First-principles data

According to rev-vdW-DF2//r2SCAN+rVV10, the reaction PH3(g) + H* → PH2* + H2(g) (exchange with a surface group; the two bonds swap partners) at a surface Si atom on strained Si(001)-2x1:H (−3.0% in-plane, negative for compression) (2.22 nm² supercell) (remark: not checked against measurements) has an activation barrier from the adsorbed state of 2.01 eV, a ΔE‡ measured from the infinitely separated reactants of 1.85 eV, a reverse barrier from the adsorbed products of 2.17 eV and a ΔE‡_overall, largest rise from any state to a subsequent one, desorption step included of 2.01 eV.

According to rev-vdW-DF2//r2SCAN+rVV10, the reaction SiH2Cl2(g) → SiH2Cl* + Cl* (dissociative adsorption; SiH2Cl goes to the Ge atom and Cl to the Si atom) at the two atoms of one dimer (bare Ge and bare Si) on otherwise hydrogen-covered germanium (001)-(2×1) surface (2.56 nm² supercell) (remark: r2SCAN+rVV10 missed its lab check on barriers; a barrierless path may exist) has an activation barrier from the adsorbed state of 0.19 eV, a ΔE‡ measured from the infinitely separated reactants of -0.16 eV, an energy barrier of the reverse step of 1.55 eV and an overall barrier height, largest energy difference between any state and a later, higher one of 0.19 eV.

At the r2SCAN+rVV10 level, the reaction Hf-O-H* + SiCl4 → Hf-O-SiCl3* + HCl (next cycle's ligand exchange; following O-H* + HfCl4 → O-HfCl3* + HCl and then O-HfCl3* + H2O → O-HfCl2(OH)* + HCl and then O-HfCl2(OH)* + H2O → O-HfCl(OH)2* + HCl and then O-HfCl(OH)2* + H2O → O-Hf(OH)3* + HCl; the grafted Hf is bonded to one O and one OH of the surface) on α-cristobalite SiO2(101) with 4.9 single Si-OH groups per nm² (1.63 nm² supercell) (remark: this method missed its lab check on barriers) shows a transition-state energy relative to an intermediate of 1.04 eV, a ΔE‡ measured from the infinitely separated reactants of -0.21 eV, a barrier for the back reaction out of an intermediate of 1.13 eV and a ΔE‡_overall, largest rise from any state to a subsequent one, desorption step included of 1.04 eV.

According to r2SCAN+rVV10, the reaction 2 P (top layer) → P2(g) + a dimer vacancy (desorption of a group V dimer) at the two atoms of one dimer (bare P and bare P) on clean phosphorus-terminated germanium (001) surface, 2×1 (2.56 nm² supercell) (remark: not checked against measurements; for the first to leave a perfect terrace; no saddle was found) has an activation energy E_a of 4.64 eV.

At the optB88-vdW//r2SCAN+rVV10 level, the reaction Al(iBu)3 → C12H26Al* + H* (by C-H scission; Al(iBu)3 = triisobutylaluminium) on bare Ru(0001) (1.57 nm² cell) (remark: r2SCAN+rVV10 missed its lab check on barriers; a lower path may exist) shows an E_a from the adsorbed state of 0.54 eV and a transition-state level, with the zero of energy at the separated reactants of -2.07 eV.

At the r2SCAN+rVV10 level, the etch step *IrBr + *Br → IrBr2(g) (the Ir is an adatom, and takes Br from the terrace) on Br-covered Ir(111) (1.0 Br atoms per nm² on the terrace) (1.02 nm² supercell) (remark: not checked against measurements; the saddle may be that of another motion) shows an energy barrier of 0.32 eV and a reverse barrier from the adsorbed products of 0.09 eV.

At the HSE06-D3(BJ)//r2SCAN+rVV10 level, the reaction O-H* + HfCp(OMe)3 → O-Hf(C5H5)(OMe)2* + MeOH (HfCp(OMe)3 = (cyclopentadienyl)trimethoxohafnium) on native oxide of Co metal (wurtzite CoO(0001) model, 5.7 bridging OH groups per nm²) (surface cell area 1.40 nm²) (remark: r2SCAN+rVV10 missed its lab check on barriers; includes a rearrangement of the surface) shows an E_a from the adsorbed state of 0.35 eV.

At the r2SCAN+rVV10 level, the reaction BuPO3H2 → O2P(OH)Bu* + H* (by O-H scission; BuPO3H2 = butylphosphonic acid) on amorphous TiO2 with 4.1 OH/nm² (surface cell area 1.46 nm²) (remark: this method missed its lab check on barriers; one patch of a glass that a learned potential made) shows an E_a from the adsorbed state of 0.32 eV and a transition-state level, with the zero of energy at the separated reactants of -1.88 eV.

At the HSE06-D3(BJ)//r2SCAN+rVV10 level, the reaction NH2* + aniline → NHPh* + NH3 (surface group's replacement) on amorphous Si2N2O with 1.7 NH2, 3.4 OH and 3.4 NH per nm² (cell area 1.18 nm²) (remark: not checked against measurements; a higher saddle may lie on the way; its edge-sharing tetrahedra may be unusually reactive; one patch of a glass that a learned potential made) shows an E_a (from the adsorbed state) of 1.65 eV, an energy of the activated complex with the isolated reactants taken as zero of 0.74 eV, a reverse barrier from the adsorbed products of 1.44 eV and an effective activation barrier E_eff (maximum height of any state above any preceding state, desorption included) of 1.65 eV.

At the ωB97M-V//r2SCAN+rVV10 with a CCSD(T) cluster correction level, the reaction H* + H* → H2(g) (recombinative desorption) at neighbouring atoms of two dimers in one row (Si-H and Si-H) on H-terminated Si(001)-(2×1) with a subsurface C neighbour (one atom, just below the reaction site) (2.36 nm² supercell) (remark: r2SCAN+rVV10 missed its lab check on barriers) shows an activation energy E_a of 3.10 eV.

At the rev-vdW-DF2//r2SCAN+rVV10 level, the reaction SnCl4 → SnCl3* + Cl* on amorphous HfO2 with 6.7 OH per nm² (1.19 nm² cell) (remark: r2SCAN+rVV10 missed its lab check on barriers; one patch of a glass that a learned potential made) shows an E_a from the adsorbed state of 0.87 eV and a transition-state level, with the zero of energy at the separated reactants of -0.88 eV.

According to ωB97M-V//r2SCAN+rVV10, the reaction NH2* + H* → NH* + H2(g) (elimination from an adsorbed fragment; the group's H leaves with the other site's H) at two neighbouring top atoms (Al-NH2 and Al-H) on H-precovered AlN(0001), reaction site excepted (0.75 ML H coverage, 1.00 nm² surface cell) (remark: not checked against measurements; the surface rearranged as it relaxed) has an activation energy E_a of 1.59 eV and a reverse barrier from the adsorbed products of 0.96 eV.

According to HSE06-D3(BJ)//r2SCAN+rVV10, the reaction C3H8Cl2NSi* + H* → C3H9Cl2NSi at a full inhibitor layer of trichloro(propyl)silane (bound by Si(nPr)Cl3 + H* → SiC3H7Cl2* + HCl; 2.6 per nm²) on amorphous Si3N4 with surface densities of 4.3 NH2 and 4.3 NH per nm² (surface cell area 1.16 nm²) (remark: r2SCAN+rVV10 missed its lab check on layers' densities and losses; its edge-sharing tetrahedra may be unusually reactive; one patch of a glass that a learned potential made; the slab has a lower form) has a reaction barrier of 2.74 eV.

At the optB88-vdW//r2SCAN+rVV10 level, the reaction O-H* + BuCN → O-(BuCN·H)* (BuCN = pentanenitrile) on amorphous Al2O3 with 7.2 OH per nm² (1.11 nm² cell) (remark: r2SCAN+rVV10 missed its lab check on barriers; a higher saddle may lie on the way; one patch of a glass that a learned potential made; the slab has a lower form) shows an E_a from the adsorbed state of 1.33 eV and a transition-state level, with the zero of energy at the separated reactants of 0.05 eV.

At the RPBE//r2SCAN+rVV10 level, the reaction H* + H* → H2(g) (recombinative desorption) at two bonded surface atoms (Ga-H and N-H) on otherwise clean GaN(10-10), with one Al atom in the nearest like top site that isn't bonded to the site (1.32 nm² supercell) (remark: r2SCAN+rVV10 missed its lab check on barriers) shows an activation energy E_a of 2.41 eV and a reverse barrier from the adsorbed products of 0.79 eV.

At the r2SCAN+rVV10 level, the reaction Zr-O + H2 → Zr-H + H-O of one molecule with one Zr-O bond in glassy ZrO2 (for the bond that gave the lowest TS in the search) (remark: barely checked against measurements; a learned potential made the glass; probably about 0.2 eV too low, to judge by coupled cluster on molecules; the search is unsure in glasses with a metal; the attacked bond doesn't fully break; a higher saddle may lie on the way) shows a reaction barrier measured from the molecule's most stable state beside the bond of 0.37 eV.

At the HSE06-D3(BJ)//r2SCAN+rVV10 level, the reaction O-H* + MoO2Cl2 → O-MoO2Cl* + HCl on amorphous Ta2O5 with 4.7 OH/nm² (surface cell area 1.27 nm²) (remark: r2SCAN+rVV10 missed its lab check on barriers; a higher saddle may lie on the way; a lower path may exist; a proton moves first, over the path's highest saddle; includes a surface proton's move; one patch of a glass that a learned potential made; other bonds change too; the slab has a lower form) shows an E_a from the adsorbed state of 0.55 eV.

According to r2SCAN+rVV10, the reaction MoCl5 → MoCl4* + Cl* at a full inhibitor layer of HCOOH (bound by HCOOH → CHO2* + ½ H2; 7.2 per nm²) on bare Mo(110) slab (surface cell area 1.54 nm²) (remark: not checked against measurements; the adsorbed precursor is ionized, so this holds only at about one per cell; the inhibitors move aside, over an unknown barrier) has an E_a from the adsorbed state of 1.99 eV.

According to rev-vdW-DF2//r2SCAN+rVV10, the reaction N-H* + HfCl4 → N-HfCl3* + HCl on θ-TaN(0001), with a full layer of NH in the places of the next N (surface cell area 0.89 nm²) (remark: r2SCAN+rVV10 missed its lab check on barriers; its electronic state is in doubt) has an E_a from the adsorbed state of 0.42 eV and a transition-state level, with the zero of energy at the separated reactants of -0.73 eV.

According to rev-vdW-DF2//r2SCAN+rVV10, the etch step *CuBr + *Br → CuBr2(g) (the Cu is an adatom, and takes Br from the terrace) on Br-covered Cu(100) (3.9 Br atoms per nm² on the terrace) (1.01 nm² supercell) (remark: not checked against measurements) has an energy barrier of 0.02 eV and a reverse barrier from the adsorbed products of 0.14 eV.

According to HSE06-D3(BJ)//r2SCAN+rVV10 with a ωB97M-V cluster correction, the reaction SiHCl3(g) → SiHCl2* + Cl* (dissociative adsorption) at the two atoms of one dimer (bare Ge and bare Ge) on otherwise hydrogen-covered germanium (001)-(2×1) surface (2.56 nm² supercell) (remark: r2SCAN+rVV10 missed its lab check on barriers) has an activation barrier from the adsorbed state of 0.47 eV, a ΔE‡ measured from the infinitely separated reactants of -0.04 eV, an energy barrier of the reverse step of 1.73 eV and an overall barrier height, largest energy difference between any state and a later, higher one of 0.47 eV.

At the RPBE//r2SCAN+rVV10 level, the reaction C2H3O2* → C2H3O* + O* at a full inhibitor layer of acetic acid (bound by AcOH → C2H3O2* + ½ H2; 6.8 per nm²) on bare Co(0001) slab (surface cell area 1.47 nm²) (remark: r2SCAN+rVV10 missed its lab check on layers' densities and losses; other bonds change too) shows a reaction barrier of 1.52 eV.

According to r2SCAN+rVV10, the reaction SiH4(g) → SiH3* + H* (dissociative adsorption) at the two atoms of one dimer (bare Ge and bare Ge) on clean Ge0.875Sn0.125(001)-(2×1) strained to Ge (−1.9%) (2.56 nm² supercell) (remark: this method missed its lab check on barriers; one random arrangement of the alloy) has an activation barrier from the adsorbed state of 0.56 eV, a ΔE‡ measured from the infinitely separated reactants of 0.20 eV, an energy barrier of the reverse step of 1.72 eV and an overall barrier height, largest energy difference between any state and a later, higher one of 0.56 eV.

According to r2SCAN+rVV10, the reaction Mo(C6H6)2 → C12H11Mo* + H* (by C-H scission, on the surface's metal atoms) at a full inhibitor layer of acetylacetone (enol) (bound by Hacac → C5H7O2* + ½ H2; 3.4 per nm²), less one molecule per cell, on bare TiN(100) surface (surface cell area 1.78 nm²) (remark: not checked against measurements; from a constrained structure, not a true saddle; its electronic state is in doubt) has an E_a from the adsorbed state of 3.03 eV.